First-principles data

## MoCp(CO)2(NO) adsorbed on Mo(110) precovered with 1.1 (Cp) per nm², 1.75 nm² cell
rev-vdW-DF2 results
remark: it may split as it lands
max. C-O bond length (adsorbate): 1.36 Å
r(Mo–N) within the adsorbate: 2.00 Å
r(N–O) within the adsorbate: 1.48 Å

## Ir(CH3C(O)CHC(CH2)O)(acac)2 adsorbed on Al/Ir-terminated IrAl(110), acac: acetylacetonate
rev-vdW-DF2 results
max. C-O bond length (adsorbate): 1.43 Å
max. Ir-O bond length (adsorbate): 2.04 Å

## Co(CH3C(O)CHC(CH2)O)(acac)2 adsorbed on Co/Si-terminated CoSi(100), acac: acetylacetonate
rev-vdW-DF2 results
max. C-O bond length (adsorbate): 1.41 Å
max. Co-O bond length (adsorbate): 1.94 Å